Relaxed structures from a DFT study of interstitial B at the Si core of the Frank partial of vacancy type in SiC (P63mc)

They can include metastable forms and reference structures, such as a clean host or a free molecule. Learned potentials proposed many of the starting structures, and made any amorphous part.

The defect in the dipole's cell (BC360Si360, charge -2, net moment 1 μB), relaxed in r2SCAN:
721
Lattice="15.9459 -19.0004 0.0069 16.0182 19.0004 0.1043 0 0 12.3107" pbc="T T T"
C 15.936 -9.073 0.031
C 14.196 -6.485 0.045
Si 24.8 -8.038 0.065
C 19.477 -6.557 0.06
Si 15.982 -5.931 0.058
Si 21.233 -5.875 0.066
C 16.027 -4.062 0.085
C 21.24 -4.021 0.08
C 10.708 -3.707 0.06
Si 17.793 -3.44 0.084
Si 22.983 -3.353 0.089
Si 12.548 -3.337 0.088
Si 28.22 -2.403 0.095
C 17.863 -1.569 0.103
C 23.068 -1.509 0.133
Si 16.128 -0.938 0.122
Si 21.326 -0.928 0.123
C 16.122 0.926 0.133
Si 19.572 1.542 0.135
C 8.986 2.861 0.113
C 24.696 3.163 0.107
C 14.291 3.406 0.138
C 19.499 3.413 0.11
Si 10.731 3.743 0.141
Si 16.034 4.049 0.119
Si 21.268 3.96 0.101
C 26.598 5.348 0.113
C 10.687 5.6 0.107
Si 7.116 5.743 0.064
C 21.281 5.834 0.089
C 16.01 5.923 0.102
Si 12.457 6.37 0.106
Si 17.774 6.56 0.093
C 7.127 7.649 0.064
C 12.467 8.247 0.091
Si 10.66 8.68 0.084
Si 15.995 9.067 0.084
C 10.664 10.559 0.069
C 12.686 -1.512 0.162
Si 10.977 -0.872 0.217
C 28.25 -0.449 0.156
C 21.329 0.913 0.152
Si 14.388 1.546 0.17
C 11.038 0.916 0.274
Si 9.219 1.021 0.388
Si 6.355 0.226 1.226
C 8 -3.32 1.407
Si 4.462 -2.312 1.428
C 4.5 -0.363 1.357
C 16.787 -16.762 1.489
C 18.619 -14.206 1.527
C 13.234 -14.034 1.518
Si 15.029 -13.493 1.525
Si 20.405 -13.523 1.55
C 15.044 -11.57 1.548
C 9.724 -11.07 1.538
Si 13.288 -10.816 1.546
C 7.944 -8.381 1.509
Si 11.515 -8.142 1.544
C 6.168 -5.677 1.481
Si 7.972 -5.226 1.466
C 2.638 -2.912 1.462
Si 0.808 0.31 1.462
C 25.306 0.432 1.531
C 6.349 2.281 1.481
Si 2.662 2.871 1.48
C 20.402 -11.593 1.574
Si 18.607 -11.002 1.563
C 18.598 -9.102 1.579
C 13.268 -8.923 1.559
C 23.926 -8.752 1.603
Si 16.83 -8.459 1.575
Si 22.119 -8.311 1.594
C 16.842 -6.571 1.595
C 22.118 -6.447 1.604
C 11.52 -6.26 1.557
Si 18.609 -5.942 1.601
Si 13.34 -5.831 1.586
Si 23.871 -5.721 1.613
C 18.639 -4.072 1.62
C 13.396 -3.982 1.624
C 23.847 -3.914 1.622
Si 15.18 -3.419 1.628
Si 20.39 -3.411 1.622
Si 9.817 -3.012 1.602
Si 25.487 -2.967 1.609
C 29.148 -3.002 1.629
C 20.455 -1.554 1.647
Si 24.206 -1.09 1.585
Si 18.712 -0.94 1.649
C 30.943 -0.326 1.603
Si 27.231 0.489 1.563
C 27.369 2.526 1.59
Si 29.182 3.016 1.6
Si 8.036 3.304 1.628
Si 23.874 3.802 1.631
Si 18.643 4.046 1.646
C 8.028 5.214 1.615
C 23.926 5.66 1.63
C 13.37 5.835 1.647
C 18.64 5.924 1.633
Si 25.744 6.036 1.641
Si 9.776 6.094 1.639
Si 15.126 6.529 1.639
Si 20.419 6.494 1.626
C 9.798 7.976 1.625
Si 7.983 8.372 1.605
C 15.123 8.414 1.625
C 20.418 8.382 1.617
Si 23.99 8.727 1.625
Si 13.329 8.935 1.627
Si 18.659 9.066 1.618
C 13.32 10.831 1.614
C 18.646 10.965 1.608
Si 11.51 11.3 1.606
Si 22.203 11.412 1.606
Si 16.863 11.62 1.609
C 11.498 13.214 1.599
C 16.85 13.54 1.598
Si 13.235 14.058 1.613
Si 18.644 14.163 1.587
Si 14.992 16.73 1.594
C 15.269 -1.556 1.661
Si 13.546 -0.917 1.696
C 13.56 0.924 1.72
C 18.678 0.923 1.652
Si 16.95 1.557 1.668
C 11.675 3.318 1.69
C 16.89 3.434 1.658
C 22.087 3.353 1.658
Si 13.408 3.985 1.673
C 9.948 -1.18 1.787
Si 11.824 1.504 1.785
Si 22.174 1.497 1.782
C 8.763 -0.072 2.037
C 7.285 -0.564 2.609
Si 7.183 -2.514 2.902
Si 3.573 0.298 2.933
C 14.044 -16.699 3.037
Si 15.87 -16.108 3.034
Si 8.849 -7.848 3.047
C 8.835 -5.948 3.023
Si 5.317 -4.954 3.014
C 5.352 -3.009 2.975
C 1.739 -0.335 2.984
Si 24.423 1.26 3.05
C 3.589 2.231 3.01
Si 5.403 2.903 3.03
C 15.914 -14.178 3.06
Si 17.71 -13.563 3.07
Si 12.376 -13.302 3.062
C 17.718 -11.642 3.096
C 12.383 -11.38 3.078
Si 15.941 -10.974 3.092
Si 21.265 -10.89 3.121
Si 10.635 -10.562 3.075
C 15.936 -9.076 3.108
C 21.252 -9.004 3.128
C 10.604 -8.668 3.079
Si 14.179 -8.365 3.103
Si 19.474 -8.439 3.122
Si 24.802 -8.046 3.147
C 19.48 -6.553 3.138
C 14.195 -6.486 3.123
Si 15.981 -5.931 3.136
Si 21.238 -5.869 3.143
Si 10.662 -5.57 3.094
Si 26.523 -5.261 3.148
C 10.709 -3.706 3.137
C 26.49 -3.335 3.149
Si 28.17 -2.35 3.14
C 23.142 -1.419 3.15
C 28.079 -0.282 3.136
Si 29.968 0.342 3.129
Si 26.537 3.309 3.149
C 5.383 4.866 3.081
Si 7.117 5.742 3.142
C 7.128 7.648 3.141
C 10.666 10.556 3.147
C 21.306 10.842 3.146
C 15.98 10.965 3.15
Si 19.542 11.577 3.144
C 14.161 13.464 3.148
C 19.535 13.497 3.128
Si 15.938 14.17 3.138
C 15.923 16.097 3.129
Si 17.739 16.74 3.106
C 24.805 -6.181 3.151
C 16.025 -4.062 3.163
C 21.249 -4.007 3.155
Si 17.79 -3.441 3.162
Si 12.548 -3.336 3.166
Si 22.991 -3.313 3.151
C 17.853 -1.571 3.184
C 12.687 -1.511 3.239
Si 16.121 -0.937 3.201
Si 21.338 -0.912 3.179
C 16.105 0.927 3.21
C 21.189 0.908 3.222
Si 14.378 1.547 3.247
Si 19.494 1.545 3.206
C 8.986 2.861 3.191
C 24.699 3.09 3.152
C 14.286 3.406 3.215
C 19.475 3.419 3.189
Si 10.731 3.742 3.219
Si 21.24 3.981 3.186
Si 16.027 4.051 3.197
C 26.599 5.25 3.162
C 10.687 5.599 3.185
C 21.269 5.848 3.169
C 16.007 5.924 3.179
Si 23.071 6.323 3.166
Si 12.457 6.368 3.184
Si 17.771 6.562 3.171
C 12.468 8.244 3.168
C 23.072 8.205 3.162
C 17.769 8.454 3.159
Si 10.661 8.678 3.162
Si 21.321 8.948 3.156
Si 15.994 9.066 3.162
Si 14.18 11.536 3.153
Si 10.978 -0.871 3.295
C 11.04 0.917 3.351
Si 9.221 1.021 3.465
Si 6.358 0.226 4.303
C 4.504 -0.363 4.434
Si 7.972 -5.226 4.543
C 8.001 -3.32 4.485
C 2.642 -2.913 4.537
Si 4.464 -2.312 4.505
Si 0.795 0.313 4.531
C 16.785 -16.761 4.567
C 18.618 -14.206 4.604
C 13.232 -14.041 4.599
Si 15.027 -13.496 4.604
Si 20.404 -13.524 4.628
C 15.042 -11.573 4.626
C 9.728 -11.098 4.607
Si 18.607 -11.002 4.641
Si 13.284 -10.824 4.621
C 13.267 -8.928 4.634
C 7.947 -8.385 4.585
Si 11.517 -8.141 4.62
C 11.521 -6.259 4.633
C 6.169 -5.678 4.559
C 6.35 2.281 4.559
Si 2.662 2.87 4.558
C 20.402 -11.594 4.652
C 18.598 -9.102 4.656
C 23.925 -8.757 4.681
Si 16.83 -8.46 4.652
Si 22.12 -8.31 4.671
C 16.843 -6.571 4.672
C 22.118 -6.445 4.681
Si 18.609 -5.941 4.679
Si 13.34 -5.83 4.663
Si 23.868 -5.71 4.685
C 18.64 -4.071 4.697
C 13.395 -3.981 4.701
C 23.84 -3.894 4.689
Si 15.179 -3.418 4.706
Si 20.393 -3.411 4.696
Si 9.818 -3.012 4.68
Si 25.485 -2.954 4.688
C 29.121 -2.952 4.679
C 15.266 -1.555 4.741
C 20.47 -1.558 4.709
Si 24.2 -1.072 4.691
Si 18.715 -0.94 4.72
C 30.906 -0.319 4.662
C 25.232 0.478 4.678
Si 27.166 0.515 4.679
C 18.636 0.921 4.732
Si 22.135 1.481 4.74
Si 16.926 1.557 4.75
C 27.366 2.514 4.69
Si 29.181 3.014 4.687
Si 8.036 3.304 4.705
C 16.88 3.435 4.738
C 22.076 3.354 4.714
Si 23.872 3.765 4.7
Si 18.63 4.051 4.724
C 8.029 5.214 4.693
C 23.928 5.633 4.698
C 13.37 5.835 4.726
C 18.634 5.928 4.712
Si 25.749 5.992 4.703
Si 9.777 6.093 4.717
Si 15.126 6.528 4.718
Si 20.412 6.501 4.705
C 9.798 7.975 4.703
Si 7.983 8.369 4.683
C 15.124 8.413 4.704
C 20.414 8.387 4.696
Si 23.992 8.721 4.698
Si 13.329 8.931 4.704
Si 18.656 9.067 4.697
C 13.32 10.825 4.69
C 18.645 10.966 4.685
Si 11.513 11.296 4.686
Si 22.204 11.409 4.683
Si 16.863 11.619 4.686
C 11.5 13.209 4.68
C 16.853 13.538 4.674
Si 13.226 14.074 4.678
Si 18.646 14.163 4.664
Si 14.981 16.741 4.662
Si 13.544 -0.916 4.775
C 13.559 0.925 4.802
C 11.675 3.318 4.769
Si 13.407 3.985 4.753
C 9.949 -1.18 4.865
Si 11.823 1.504 4.865
C 8.765 -0.072 5.115
C 7.286 -0.564 5.687
Si 7.183 -2.514 5.98
C 1.738 -0.335 6.05
Si 3.573 0.298 6.005
C 14.043 -16.7 6.12
Si 15.869 -16.108 6.115
C 15.914 -14.178 6.139
Si 17.71 -13.563 6.147
Si 12.375 -13.303 6.143
Si 10.635 -10.562 6.143
Si 8.849 -7.848 6.123
C 8.835 -5.948 6.1
Si 5.317 -4.953 6.091
C 5.352 -3.009 6.053
C 3.589 2.231 6.087
Si 5.403 2.903 6.107
C 17.718 -11.642 6.173
C 12.383 -11.38 6.158
Si 15.941 -10.974 6.168
Si 21.265 -10.89 6.199
C 15.936 -9.076 6.185
C 21.252 -9.004 6.205
C 10.604 -8.668 6.15
Si 14.179 -8.365 6.177
Si 19.474 -8.439 6.2
Si 24.801 -8.045 6.221
C 19.48 -6.553 6.216
C 14.195 -6.486 6.198
C 24.805 -6.181 6.219
Si 15.981 -5.931 6.212
Si 21.238 -5.869 6.221
Si 10.662 -5.57 6.171
Si 26.522 -5.26 6.226
C 16.025 -4.062 6.24
C 21.249 -4.007 6.232
C 10.709 -3.706 6.215
Si 17.789 -3.441 6.239
Si 12.548 -3.335 6.244
Si 22.991 -3.311 6.229
C 26.489 -3.335 6.225
Si 28.168 -2.35 6.22
C 23.141 -1.417 6.237
Si 21.334 -0.911 6.24
C 28.074 -0.282 6.217
Si 29.966 0.342 6.208
C 21.172 0.907 6.234
C 24.696 3.09 6.241
Si 26.534 3.305 6.239
Si 21.238 3.982 6.243
C 5.383 4.866 6.159
C 26.598 5.248 6.24
Si 7.117 5.742 6.22
C 21.268 5.849 6.242
Si 23.071 6.323 6.233
C 7.128 7.648 6.22
C 12.468 8.244 6.247
C 23.072 8.205 6.233
C 17.769 8.454 6.239
Si 10.661 8.678 6.24
Si 21.321 8.948 6.233
Si 15.994 9.066 6.24
C 10.666 10.556 6.226
C 21.306 10.842 6.224
C 15.98 10.965 6.227
Si 14.18 11.535 6.223
Si 19.542 11.577 6.221
C 14.162 13.463 6.209
C 19.535 13.497 6.205
Si 15.938 14.17 6.208
C 15.922 16.097 6.193
Si 17.738 16.739 6.177
C 17.853 -1.571 6.257
C 12.687 -1.51 6.319
Si 16.121 -0.937 6.278
C 16.105 0.927 6.302
Si 24.394 1.26 6.298
Si 14.378 1.547 6.333
Si 19.485 1.545 6.259
C 8.986 2.861 6.27
C 14.286 3.406 6.296
C 19.473 3.419 6.259
Si 10.731 3.742 6.298
Si 16.027 4.051 6.279
C 10.687 5.599 6.263
C 16.007 5.924 6.26
Si 12.458 6.368 6.263
Si 17.771 6.562 6.252
Si 10.978 -0.871 6.374
C 11.04 0.917 6.432
Si 9.221 1.021 6.544
Si 6.356 0.226 7.38
C 4.499 -0.363 7.51
C 16.787 -16.762 7.645
C 6.168 -5.677 7.637
Si 7.972 -5.226 7.621
C 8 -3.32 7.563
C 2.638 -2.912 7.613
Si 4.462 -2.312 7.582
Si 0.807 0.31 7.599
C 6.35 2.281 7.636
Si 2.662 2.871 7.636
C 18.619 -14.206 7.682
C 13.234 -14.035 7.68
Si 15.028 -13.493 7.683
Si 20.405 -13.523 7.705
C 15.044 -11.57 7.703
C 20.402 -11.593 7.73
C 9.723 -11.07 7.675
Si 18.607 -11.002 7.718
Si 13.288 -10.816 7.697
C 18.598 -9.102 7.733
C 13.268 -8.923 7.709
Si 16.83 -8.459 7.729
C 7.944 -8.381 7.662
Si 22.119 -8.31 7.748
Si 11.515 -8.142 7.696
C 16.842 -6.571 7.748
C 11.52 -6.26 7.71
Si 13.34 -5.83 7.739
C 29.147 -3.003 7.729
C 30.941 -0.327 7.721
Si 22.167 1.493 7.668
C 16.85 13.54 7.749
Si 13.234 14.058 7.742
Si 18.644 14.163 7.741
Si 14.991 16.729 7.73
C 23.926 -8.752 7.76
C 22.118 -6.447 7.758
Si 18.609 -5.942 7.757
Si 23.871 -5.72 7.756
C 18.638 -4.072 7.774
C 13.396 -3.982 7.779
C 23.846 -3.912 7.756
Si 15.181 -3.419 7.784
Si 20.389 -3.412 7.77
Si 9.817 -3.012 7.758
Si 25.484 -2.962 7.766
C 15.27 -1.556 7.821
C 20.453 -1.555 7.771
Si 24.201 -1.082 7.798
Si 18.71 -0.94 7.792
C 25.297 0.439 7.832
Si 27.223 0.489 7.797
C 18.67 0.923 7.815
Si 16.946 1.557 7.835
C 27.368 2.525 7.79
Si 29.181 3.015 7.775
Si 8.036 3.304 7.783
C 11.675 3.318 7.848
C 16.889 3.434 7.818
C 22.083 3.354 7.768
Si 23.87 3.799 7.766
Si 13.408 3.985 7.833
Si 18.641 4.047 7.802
C 8.028 5.214 7.771
C 23.925 5.659 7.768
C 13.37 5.835 7.805
C 18.639 5.925 7.792
Si 25.743 6.035 7.765
Si 9.776 6.094 7.795
Si 15.126 6.529 7.798
Si 20.419 6.495 7.785
C 9.798 7.976 7.781
Si 7.983 8.372 7.761
C 15.123 8.414 7.783
C 20.418 8.383 7.776
Si 23.989 8.727 7.771
Si 13.329 8.935 7.782
Si 18.659 9.066 7.775
C 13.32 10.831 7.766
C 18.646 10.966 7.763
Si 11.51 11.3 7.765
Si 22.203 11.412 7.761
Si 16.863 11.619 7.763
C 11.498 13.214 7.761
C 9.948 -1.18 7.943
Si 13.546 -0.917 7.855
C 13.561 0.924 7.886
Si 11.824 1.504 7.945
C 8.763 -0.072 8.193
C 7.284 -0.564 8.764
C 5.35 -3.008 9.13
Si 7.182 -2.514 9.057
C 1.736 -0.335 9.13
Si 3.571 0.298 9.085
C 14.038 -16.714 9.201
Si 15.866 -16.112 9.195
C 15.914 -14.178 9.217
Si 17.71 -13.563 9.224
Si 12.386 -13.27 9.218
C 12.393 -11.357 9.236
Si 15.944 -10.969 9.246
Si 10.635 -10.558 9.221
C 10.603 -8.665 9.229
Si 8.848 -7.847 9.201
C 8.834 -5.947 9.178
Si 10.662 -5.571 9.249
Si 5.315 -4.953 9.169
C 28.249 -0.449 9.197
C 3.59 2.231 9.164
Si 5.403 2.903 9.185
C 5.383 4.867 9.236
C 17.719 -11.642 9.25
Si 21.265 -10.888 9.277
C 15.936 -9.073 9.261
C 21.253 -9 9.284
Si 14.179 -8.362 9.255
Si 19.472 -8.441 9.278
Si 24.8 -8.038 9.303
C 19.477 -6.557 9.294
C 14.196 -6.484 9.276
C 24.803 -6.17 9.302
Si 15.982 -5.931 9.29
Si 21.233 -5.875 9.298
Si 26.517 -5.246 9.308
C 16.027 -4.062 9.318
C 21.24 -4.021 9.308
C 10.708 -3.707 9.293
Si 17.792 -3.441 9.318
Si 22.982 -3.351 9.29
Si 12.548 -3.337 9.322
C 26.495 -3.315 9.302
Si 28.219 -2.404 9.264
C 17.862 -1.569 9.339
C 23.065 -1.507 9.255
Si 21.323 -0.926 9.294
Si 30.018 0.311 9.269
C 21.313 0.913 9.292
Si 19.564 1.543 9.325
C 8.986 2.861 9.347
C 24.695 3.167 9.288
C 19.496 3.414 9.337
Si 26.536 3.454 9.296
Si 21.265 3.961 9.325
C 26.598 5.349 9.29
C 10.687 5.6 9.341
Si 7.116 5.743 9.297
C 21.281 5.835 9.323
C 16.01 5.923 9.338
Si 23.077 6.328 9.313
Si 12.457 6.37 9.34
Si 17.774 6.56 9.33
C 7.127 7.649 9.297
C 12.467 8.247 9.324
C 23.076 8.209 9.313
C 17.77 8.453 9.317
Si 10.66 8.68 9.318
Si 21.323 8.949 9.312
Si 15.995 9.067 9.318
C 10.664 10.559 9.303
C 21.305 10.843 9.302
C 15.98 10.967 9.305
Si 14.18 11.538 9.303
Si 19.541 11.577 9.299
C 14.16 13.467 9.291
C 19.533 13.498 9.283
Si 15.936 14.17 9.287
C 15.922 16.097 9.273
Si 17.737 16.74 9.256
C 12.686 -1.512 9.396
Si 16.128 -0.938 9.359
C 16.121 0.926 9.382
Si 14.388 1.546 9.412
C 14.291 3.406 9.374
Si 10.731 3.742 9.376
Si 16.033 4.05 9.357
Si 10.977 -0.872 9.452
C 11.038 0.916 9.509
Si 24.981 1.345 9.488
Si 9.219 1.021 9.622
Si 6.355 0.226 10.458
C 7.999 -3.32 10.641
C 4.499 -0.363 10.589
C 16.789 -16.764 10.722
C 7.945 -8.38 10.741
C 6.167 -5.677 10.714
Si 7.971 -5.226 10.699
C 2.637 -2.912 10.693
Si 4.461 -2.312 10.66
Si 0.807 0.309 10.686
C 6.349 2.281 10.714
Si 2.663 2.87 10.713
C 18.619 -14.206 10.76
C 13.245 -14.007 10.754
Si 15.033 -13.481 10.759
Si 20.405 -13.523 10.783
C 15.051 -11.561 10.781
C 20.402 -11.593 10.807
C 9.726 -11.068 10.762
Si 18.607 -11.002 10.796
Si 13.293 -10.808 10.777
C 18.597 -9.103 10.811
C 13.27 -8.917 10.79
C 23.926 -8.752 10.837
Si 16.829 -8.459 10.807
Si 22.124 -8.302 10.827
Si 11.515 -8.141 10.775
C 16.842 -6.57 10.827
C 22.127 -6.432 10.837
C 11.52 -6.259 10.789
Si 18.61 -5.941 10.834
Si 13.34 -5.831 10.818
Si 23.884 -5.679 10.84
C 23.873 -3.848 10.844
Si 9.817 -3.013 10.835
C 29.148 -2.989 10.834
Si 25.531 -2.803 10.842
Si 23.904 -1.062 10.849
C 30.94 -0.331 10.817
Si 27.382 -0.192 10.832
C 23.846 0.739 10.848
B 26.472 1.452 10.839
C 27.335 2.824 10.847
Si 29.171 3.042 10.843
C 8.028 5.214 10.848
Si 7.982 8.372 10.838
C 13.32 10.832 10.845
C 18.646 10.965 10.841
Si 11.511 11.301 10.841
Si 22.203 11.412 10.839
Si 16.863 11.62 10.841
C 11.499 13.214 10.835
C 16.849 13.54 10.829
Si 13.235 14.063 10.833
Si 18.643 14.164 10.819
Si 14.994 16.726 10.817
C 18.642 -4.069 10.853
C 13.396 -3.982 10.856
Si 15.181 -3.42 10.861
Si 20.398 -3.41 10.851
C 15.27 -1.557 10.897
C 20.478 -1.546 10.864
Si 13.546 -0.918 10.931
Si 18.729 -0.941 10.876
C 18.726 0.924 10.89
Si 22.155 1.452 10.87
Si 16.977 1.556 10.907
Si 8.035 3.304 10.861
C 11.676 3.318 10.924
C 22.11 3.317 10.867
C 16.899 3.432 10.894
Si 23.889 3.804 10.855
Si 13.408 3.986 10.909
Si 18.652 4.041 10.88
C 23.93 5.661 10.855
C 13.37 5.836 10.882
C 18.644 5.92 10.868
Si 25.749 6.04 10.858
Si 9.776 6.095 10.872
Si 15.126 6.529 10.874
Si 20.423 6.491 10.861
C 9.797 7.977 10.858
C 15.123 8.414 10.859
C 20.42 8.38 10.852
Si 23.991 8.729 10.853
Si 13.329 8.936 10.86
Si 18.66 9.065 10.852
C 9.947 -1.181 11.02
C 13.561 0.923 10.959
Si 11.824 1.504 11.021
C 8.762 -0.073 11.27
C 7.283 -0.565 11.842
Si 7.182 -2.514 12.135
Si 5.315 -4.953 12.247
C 5.35 -3.008 12.208
C 1.737 -0.335 12.214
Si 3.571 0.298 12.165
Si 24.991 1.344 12.192
C 3.59 2.232 12.243
C 14.039 -16.713 12.266
Si 15.867 -16.111 12.265
C 15.914 -14.178 12.293
Si 17.71 -13.563 12.303
Si 12.387 -13.27 12.297
C 17.719 -11.642 12.329
C 12.393 -11.356 12.312
Si 15.944 -10.969 12.325
Si 10.636 -10.558 12.307
C 10.603 -8.665 12.31
Si 14.179 -8.362 12.336
Si 8.848 -7.847 12.28
C 8.834 -5.947 12.256
Si 10.662 -5.571 12.327
Si 5.403 2.903 12.263
C 5.383 4.867 12.314
Si 17.738 16.74 12.338
Si 21.265 -10.888 12.353
C 21.253 -9 12.359
Si 19.472 -8.441 12.355
C 24.803 -6.17 12.378
Si 26.517 -5.246 12.375
C 26.496 -3.315 12.38
Si 30.019 0.312 12.378
Si 26.538 3.455 12.402
Si 23.077 6.329 12.398
C 23.076 8.209 12.393
C 17.77 8.453 12.392
Si 21.323 8.949 12.389
C 21.305 10.843 12.379
C 15.98 10.967 12.383
Si 14.18 11.538 12.383
Si 19.541 11.577 12.377
C 14.16 13.467 12.377
C 19.533 13.498 12.361
Si 15.937 14.17 12.369
C 15.923 16.097 12.359
